{"compound": "Cs2Pd3", "space_group": "R-3m", "method": "r²SCAN", "density ρ [g/cm³]": 5.77, "cohesive energy of the solid [eV per atom]": 2.62, "DOS at the Fermi level [per eV per atom]": 0.469}
{"compound": "Cu3Se2", "space_group": "Imma", "method": "r²SCAN", "remark": "the magnetic order is undecided", "maximum magnetic moment on an individual atom [Bohr magnetons]": 0.05, "spontaneous magnetization [T]": 0.03, "abs((N_↑ − N_↓)/(N_↑ + N_↓)) at E_F [%]": 10, "magnetic energy difference ΔE = E_other − E_FM (lowest-energy other order) [meV per magnetic atom]": 0.0}
{"compound": "SrGa2Te4", "space_group": "Cccm", "method": "r2SCAN+rVV10", "bulk modulus B_0 [GPa]": 28}
{"compound": "La6O8(O2)", "space_group": "C2/m", "method": "HSE", "calculated minimum direct band gap [eV]": 5.34, "calculated energy gap including spin-orbit interaction [eV]": 5.27}
{"compound": "BiNbO5", "space_group": "P21/c", "method": "r²SCAN", "formation energy from the elements [eV per atom]": -1.8}
{"compound": "TiSiS", "space_group": "P4/nmm", "method": "r2SCAN+rVV10", "magnetic moment per atom [μB/atom]": 0.0}
{"compound": "Ca2MgZnAs2Se", "space_group": "R3m", "system": "neutral vacancy on the selenium sublattice (V_Se), selenium chemical potential at its upper limit", "method": "r²SCAN", "formation enthalpy [eV]": 5.1}
{"compound": "LiLa5Si4ON10", "space_group": "P1", "method": "HSE", "calculated band gap [eV]": 3.4}
{"compound": "SiC2H4F4", "space_group": "P-1", "system": "(1-10) slab", "method": "r2SCAN+rVV10", "surface energy per unit area [J/m²]": 0.1}
{"compound": "strontium uranate", "space_group": "Cmmm", "method": "r²SCAN", "bulk modulus B_0 [GPa]": 103}
{"compound": "9R-SiC", "space_group": "R3m", "method": "G0W0@r2SCAN", "calculated lowest direct energy gap at the G0W0 level including spin–orbit interaction [eV]": 4.78, "calculated direct QP gap minus fundamental QP gap (G_0W_0, SOC included) [eV]": 1.27}
{"compound": "Sc3ZrN", "space_group": "Pm-3m", "method": "r²SCAN", "calculated band gap [eV]": 0.0}
{"compound": "Lu5Se6S2", "space_group": "P4_332", "method": "r2SCAN+rVV10", "bulk modulus B_0 [GPa]": 44}
{"compound": "Mo13As2", "space_group": "I4/mmm", "method": "r²SCAN", "density ρ [g/cm³]": 9.83, "energy above the lowest-energy combination of other phases [meV atom⁻¹]": 81, "cohesive energy of the solid [eV per atom]": 5.28, "DOS at the Fermi level [per eV per atom]": 0.55}
{"compound": "delafossite CuRhO2", "space_group": "R-3m", "system": "elements: metals", "method": "r²SCAN", "lowest formation energy of an A_B + B_A antisite defect pair [eV]": 1.61}
{"compound": "CaTe2O7", "space_group": "Imma", "system": "ion: Cu, by: interstitial, directions: 1", "method": "a search for hops corrected in HSE06 (with a learned potential, which alone relaxed some or all structures)", "remark": "here with no correction for the supercell's size", "copper interstitial migration energy along the most favorable pathway (HSE06) [eV]": 1.44}
{"compound": "BaPbSe2", "space_group": "Fd-3m", "system": "potassium on the barium site (K_Ba)", "method": "r2SCAN, against HSE06's band edges", "remark": "with a trapped carrier that spread in a larger cell", "acceptor ionisation energy (E_A − E_V) [eV]": 0.37, "deepest defect level measured from the nearest band edge [eV]": 0.37}
{"compound": "KIr4Si3", "space_group": "P4/mmm", "method": "r²SCAN", "density ρ [g/cm³]": 10.31, "energy above the lowest-energy combination of other phases [meV atom⁻¹]": 95, "cohesive energy of the solid [eV per atom]": 5.93, "DOS at the Fermi level [per eV per atom]": 0.24}
{"compound": "CsLiTe", "space_group": "P4/nmm", "method": "r2SCAN+rVV10", "atomic volume [A^3/atom]": 34}
{"compound": "Ta7V3O20", "space_group": "Cmmm", "method": "r²SCAN", "shear modulus of elasticity [GPa]": 97, "elastic modulus (E) [GPa]": 252}
{"compound": "PbMgV2O8", "space_group": "C2/m", "method": "r2SCAN+U", "bulk modulus B_0 [GPa]": 75}
{"compound": "BaYSnP3", "space_group": "C2/m", "system": "spin-restricted", "method": "r²SCAN", "atomic volume [A^3/atom]": 28}
{"compound": "RbZr4N5", "space_group": "R-3m", "method": "r²SCAN", "density ρ [g/cm³]": 6.31, "energy above the lowest-energy combination of other phases [meV atom⁻¹]": 12, "cohesive energy of the solid [eV per atom]": 6.41, "DOS at the Fermi level [per eV per atom]": 0.17}
{"compound": "Zr4V2W3Re3", "space_group": "R-3m", "system": "(01-15) surface", "method": "r²SCAN", "surface energy per unit area [J/m²]": 3.1}